Crystal  Symmetry  System  Method  Remark  Result  observed
Ga4N3P  P-43m, cubic  -  GGA-PBE  -  lowest ω_opt(Γ) (< 0 if imaginary) 147.2 cm^-1  -
scandium diboride (ScB2)  P6/mmm, hexagonal  on the lattice of YB2  GGA-PBEsol  -  lowest ω_opt(Γ) (< 0 if imaginary) 271.2 cm^-1  -
CaCdF4  P4/mmm, tetragonal  -1.6% biaxial strain in the (100) plane  LDA  doubtful  lowest ω_opt(Γ) (< 0 if imaginary) 145.9 cm^-1  -
HfO8V3  Immm, orthorhombic  -  GGA-PBE  -  lowest ω_opt(Γ) (< 0 if imaginary) -95.64 cm^-1  -
GeSb2Se4  I-4m2, tetragonal  -  PET-OMat-S (machine-learned potential)  -  lowest ω_opt(Γ) (< 0 if imaginary) -131.9 cm^-1  -
cadmium(II) chloride (CdCl2)  P-3m1, trigonal  -  r²SCAN+D3(BJ)  -  lowest ω_opt(Γ) (< 0 if imaginary) 137.1 cm^-1; average high-frequency dielectric constant 3.269; zero-frequency electronic refractive index (directional average) 1.808; refractive index difference ne − no -0.153  CdCl2 (R-3m): refractive index 1.714 (at 589 nm, least principal value)
Cu2NbO6Ta  R-3, rhombohedral  -  MACE-MPA-0 (machine-learned potential)  -  lowest ω_opt(Γ) (< 0 if imaginary) -40.78 cm^-1  -
antimony selenide bromide (SbSeBr)  Pnma, orthorhombic  on the lattice of SbSBr  PBE+D3(BJ)  -  lowest ω_opt(Γ) (< 0 if imaginary) 30.24 cm^-1  -
NbRu2Al  P4/mmm  +6.75% shear strain between [110] and [001]  r²SCAN  -  lowest ω_opt(Γ) (< 0 if imaginary) 160.9 cm^-1  -
rhombohedral aluminium carbide  -  +3% biaxial strain in the (0001) plane  vdW-DF  -  lowest ω_opt(Γ) (< 0 if imaginary) 172.4 cm^-1  -
trigonal tellurium  -  -  TPSS  -  lowest ω_opt(Γ) (< 0 if imaginary) 85.90 cm^-1  -
zinc-blende ZnTe  -  +2.4% biaxial strain in the (001) plane  revPBE+D3(BJ)  -  lowest ω_opt(Γ) (< 0 if imaginary) 182.8 cm^-1  -
AgInO  P4/mmm, tetragonal  -  SevenNet-0 (machine-learned potential)  doubtful: it relaxed to a cell whose proportions differ from the given one's by over 8%  lowest ω_opt(Γ) (< 0 if imaginary) -44.85 cm^-1  -
CoPdRuSi6  I4mm, tetragonal  -  PET-OMat-S (machine-learned potential)  -  lowest ω_opt(Γ) (< 0 if imaginary) 94.02 cm^-1  -
Bi2SbTe3  P3m1  -  PET-OMAD-S+D3(BJ) (machine-learned potential)  -  lowest ω_opt(Γ) (< 0 if imaginary) 26.28 cm^-1  -
Au2Th  P6/mmm, hexagonal  at 6 GPa  GGA-PBEsol  -  lowest ω_opt(Γ) (< 0 if imaginary) 71.25 cm^-1  -